We ran PBEsol ΔSCF on HSE06 geometries on a Si atom (bonded to 2 O at 1.64 to 1.66 Å, 1 C at 1.97 Å and 1 Si at 2.48 Å; 1.4 Å from the defect's centre; 1.6 Å into the amorphous SiO2 from the interface) at an O vacancy (charge 0; 2.6 Å into the amorphous SiO2 from the interface) in a stack of SiO2/4H-SiC(1-100) stack (remark: atoms' shifts narrowly missed their lab check; one small model of the interface; the frozen core made Si's shifts 12% too large in test molecules; includes this model's interface dipole) and found that its core-level Si 2p binding-energy shift (relative to the mean line inside the 4H-SiC without the defect) is 1.25 eV, its initial-state part of the Si 2p shift (relative to the mean line inside the 4H-SiC without the defect) is 0.74 eV and its final-state (screening) part of the Si 2p shift (relative to the mean line inside the 4H-SiC without the defect) is 0.51 eV.